Calculated properties

Crystal  Symmetry  Theory  Cell volume per atom [Å³/atom]
Fe2NNi  No. 20  r2SCAN  10.3
S12Sn2Ti5  No. 12  r2SCAN+rVV10  20.9